Simulation summary

Formula, Space group, Theory, Small-sphere absorption in water over the 400–700 nm range [μm²/μm³], Small-sphere absorption in water over the 700–1350 nm range [μm²/μm³]
YPdCu4, P-6m2, r²SCAN, 23, 4.8
VCrB4, Immm, r²SCAN, 15, 5.2
LiRh4In3, I4/mmm, r²SCAN, 19, 6.7
Li2Cd5O5, C2/m, r²SCAN, 9.8, 7.1
Ca-Ga-Sn compound CaGaSn2, #139, r²SCAN, 9.3, 3.6
Mg-Zr-Au compound MgZr2Au2, #127, r²SCAN, 16, 4.7
Ba2MgAl3Ge4, P-4m2, r²SCAN, 11, 6.7
RuPt6Zn, P4/mmm, r²SCAN, 10, 3.0
Ca6CuSb2 (calcium copper antimonide), #189, r2SCAN+rVV10, 20, 8.6
NdRu4B4, I41/acd, r²SCAN, 12, 3.4
Pt-Au-In compound PtAu2In6, #71, r²SCAN, 13, 3.8
Y2Ag2Zn3, C2/m, r²SCAN, 26, 4.3